First-principles data

O/Pd(111) system at an applied strain of -1.5% | BEEF-vdW (VASP) | O adatom adsorption energy (1/4 ML) -1.01 eV | Δφ(θ = 1/4 ML) 0.60 eV
chemisorbed O on 1 ML of Cu on Pd-covered Ru(0001) strained by +3.8% | PET-MAD (a learned potential) | O adatom adsorption energy (1/4 ML) -3.11 eV | differential adsorption energy of oxygen on going from 1/4 to 1/2 monolayer -2.26 eV | incremental adsorption energy of O from 1/2 to 1 ML coverage -0.822 eV | O–surface stretching frequency at 1/4 ML 327 cm-1
O on Ni(111) | RPA (VASP) | O adatom adsorption energy (1/4 ML) -2.20 eV | differential adsorption energy of oxygen on going from 1/4 to 1/2 monolayer -1.17 eV
O/Re/Ru/Re(0001) at +2% strain | the mean of r2SCAN and BEEF-vdW | O adatom adsorption energy (1/4 ML) -3.67 eV | differential adsorption energy of oxygen on going from 1/4 to 1/2 monolayer -3.57 eV | incremental adsorption energy of O from 1/2 to 1 ML coverage -3.24 eV | Δφ(θ = 1/4 ML) 0.03 eV | O–surface stretching frequency at 1/4 ML 513 cm-1 | surface–subsurface layer swap energy with adsorbed O 0.077 eV atom⁻¹
O on Re(0001) | the mean of r2SCAN and BEEF-vdW | O adatom adsorption energy (1/4 ML) -3.56 eV | differential adsorption energy of oxygen on going from 1/4 to 1/2 monolayer -3.42 eV | incremental adsorption energy of O from 1/2 to 1 ML coverage -2.99 eV | Δφ(θ = 1/4 ML) 0.15 eV | O–surface stretching frequency at 1/4 ML 538 cm-1 | surface–subsurface layer swap energy with adsorbed O 0.00 eV atom⁻¹
O on Zr(0001) | PET-MAD (a learned potential) | O adatom adsorption energy (1/4 ML) -7.13 eV | differential adsorption energy of oxygen on going from 1/4 to 1/2 monolayer -6.78 eV | incremental adsorption energy of O from 1/2 to 1 ML coverage -6.63 eV | O–surface stretching frequency at 1/4 ML 453 cm-1
O adsorbed on monolayer Ni on Cu(111) under +7.5% strain | PET-MAD (a learned potential) | O adatom adsorption energy (1/4 ML) -4.26 eV | differential adsorption energy of oxygen on going from 1/4 to 1/2 monolayer -3.55 eV | incremental adsorption energy of O from 1/2 to 1 ML coverage -2.08 eV | O–surface stretching frequency at 1/4 ML 411 cm-1
oxygen on a monolayer of Al on Ru on Al(111) at -4.8% strain | PET-MAD (a learned potential) | O adatom adsorption energy (1/4 ML) -5.31 eV | differential adsorption energy of oxygen on going from 1/4 to 1/2 monolayer -5.30 eV | incremental adsorption energy of O from 1/2 to 1 ML coverage -5.82 eV | O–surface stretching frequency at 1/4 ML 442 cm-1